First-principles data

Task: estimate the r²SCAN result for a metal with a share of the trapped electrons at an O vacancy (charge 0) in amorphous In-Zn-O with In:Zn = 1:3 (remark: such values missed their lab check, which had only other elements; a learned potential made the glass; most sites may ionize in a larger cell; some sites include a lasting rearrangement of the glass).
Answer: average magnitude of C_Q = e²qQ/h for ¹¹⁵In over 23 sites where the species is In 208 MHz, min. absolute ¹¹⁵In QCC (C_Q, 23 In sites) 109 MHz, ¹¹⁵In quadrupole coupling e²qQ/h (C_Q), largest magnitude among 23 sites occupied by In 295 MHz, SD (1σ) of abs(C_Q) for ¹¹⁵In over 23 In sites 51 MHz, mean absolute ¹¹⁵In NQCC (C_Q) for the 3 sites with 3 O in the first coordination shell 262 MHz and mean absolute ¹¹⁵In NQCC (C_Q) for the 15 sites with 4 O in the first coordination shell 196 MHz

Q: What does HSE give for S on C's site next to Ti on Si's site in 4H-SiC (P63mc) (4H polytype, charge +1, spin 1/2, on the quasi-cubic site of C and the quasi-cubic site of Si, about Cs symmetry, nucleus: C with 3 Si at 1.83 to 1.87 Å and 1 Ti at 1.97 Å, 1.97 Å from the atom with the most spin) (remark: not fully relaxed)?
A: The smallest-magnitude principal component of the carbon-13 HFC tensor is -7.51 MHz, the ¹³C hyperfine principal value A_2 (intermediate in magnitude) is -9.22 MHz, the ¹³C hyperfine tensor eigenvalue with the largest absolute value is -10.4 MHz and the core polarisation term of the ¹³C isotropic HFCC is 2.86 MHz.

Q: What does LAK on r2SCAN geometries give for an In atom (bonded to 5 O at 2.08 to 2.42 Å) in amorphous In-Zn oxide (In:Zn = 5:1) (defect-free, quenched sample 3) (remark: such values missed their lab check, which had only other elements; a learned potential made the glass)?
A: The C_Q(¹¹⁵In) is -131 MHz.

Task: estimate the G0W0@ωB97X-D3(BJ)//ωB97X-D3(BJ) result for gaseous Si(OMe)3(StBu) (name: (tert-butanethiolato)trimethoxysilane).
Answer: ionisation energy of occupied level 1, counted from the highest, degenerate levels grouped 9.0 eV, ionisation energy of occupied level 2, counted from the highest, degenerate levels grouped 10.3 eV, ionisation energy of occupied level 3, counted from the highest, degenerate levels grouped 10.9 eV, ionisation energy of occupied level 4, counted from the highest, degenerate levels grouped 11.1 eV, ionisation energy of occupied level 5, counted from the highest, degenerate levels grouped 11.5 eV and ionisation energy of occupied level 6, counted from the highest, degenerate levels grouped 11.8 eV

Task: estimate the PBEsol on HSE06 geometries result for S on O's site next to interstitial H in α-quartz SiO2 (P3221) (charge 0, spin 1/2, about C1 symmetry, nucleus: Si with 3 O at 1.60 to 1.61 Å and 1 S at 2.09 Å, 2.64 Å from the atom with the most spin) (remark: this charge is never the stable one; the isotropic part lacks core polarization).
Answer: ²⁹Si isotropic hf coupling (A_xx + A_yy + A_zz)/3 -11.0 MHz and anisotropic ²⁹Si hyperfine constant b (A∥ = a + 2b) -1.46 MHz

Q: What does HSE06 on r2SCAN geometries give for an O atom (bonded to 1 In and 2 Ga; 3.61 Å from the defect) at an O vacancy with two H 3.9 and 4.1 Å away (charge 0; as two H on metals; the missing O was bonded to 3 Ga; the metals nearest to the vacant site are Ga at 2.1 Å, Ga at 2.1 Å, Ga at 2.8 Å, Ga at 2.9 Å and Ga at 2.9 Å) in amorphous In-Ga-O with In:Ga = 1:5 (remark: such values missed their lab check; a learned potential made the glass; includes a lasting rearrangement of the glass)?
A: The NQCC C_Q for ¹⁷O is 4.94 MHz.

Q: What does RPBE on PBEsol geometries give for cobalt on the zirconium site at the prism-plane a-type edge dislocation in Zr (P6₃/mmc) (Burgers vector 1/3⟨11-20⟩, line along [0001], glide plane (1-100), one defect per 10.2 Å of line) (remark: the same calculation in r2SCAN missed its lab check in other metals)?
A: The defect–dislocation binding energy, positive for attraction is 1.46 eV.

Q: What does r2SCAN+rVV10 give for wurtzite AlN with Fe on 8.33% of the cation sites (stress-free, one quasi-random Al44Fe4N48 cell, single domain) (remark: not checked against measurements)?
A: The piezoelectric coefficient e33 is 1.44 C m⁻², the piezoelectric coefficient e31 is -0.57 C m⁻², the piezoelectric coefficient e15 is -0.29 C m⁻² and the piezoelectric modulus e31,f of a laterally clamped film is -1.01 C m⁻².

Task: estimate the RPBE on r2SCAN+rVV10 geometries result for a short-circuited Ta(110)/ZrO₂(001)/Ta(110) capacitor with a polar Pca2_1 film (8 cation planes thick, bcc Ta strained to fit the film, abrupt single-domain model, polarization counted from cubic fluorite) (remark: the same calculation in r2SCAN+rVV10 missed its lab check; includes any change in the interface's bonding).
Answer: Φ_n(P away from electrode) − Φ_n(P toward electrode) -0.45 eV

Q: What does rev-vdW-DF2 give for the band of the antisymmetric N-C stretch of CH3 bonded to N (mixed with the rock of CH3 bonded to N; the 2nd highest in wavenumber of 3 such; one mode per cell) at the reacting site after the step Ti(NMe2)4 → Ti(NMe2)3* + NMe2* on Ir(111) (clean) (1.0 nm² cell) (remark: the product may have lower forms)?
A: The average length of the stretching bonds is 1.473 Å.

Q: What does r²SCAN give for an O atom (bonded to 3 Ga; 3.85 Å from the defect) (the lower in shift of 2 such) at an O vacancy (charge +2; the missing O was bonded to 3 Ga; nearest metals Ga at 1.7 Å, Ga at 2.1 Å, Ga at 2.8 Å, Ga at 3.1 Å and Ga at 3.6 Å) in amorphous Ga2O3 (remark: not checked against measurements; a learned potential made the glass; includes a lasting rearrangement of the glass; without the cell's charged background, about 0.2 eV higher per unit of positive charge; with the core hole its sign may differ)?
A: The initial-state O 1s core-level binding energy shift relative to the O average in the defect-free film is -0.29 eV and the initial-state O 1s core-level shift (CLS) from the same atom's binding energy in the pristine structure is 0.28 eV.

Q: What does HSE06 on r2SCAN+rVV10 geometries give for antipolar orthorhombic (Pbca) Hf₀.₅Zr₀.₅O₂ doped with 6.25 cat.% Er, charge-compensated by oxygen vacancies on 1.56% of the O sites (clamped to the polar phase's (001) plane at +2% biaxial strain, in its own lowest orientation, one quasi-random Hf15Zr15Er2O63 cell) (remark: not checked against measurements)?
A: The relative energy (polar Pca2_1 film = 0) is -12.1 meV per formula unit.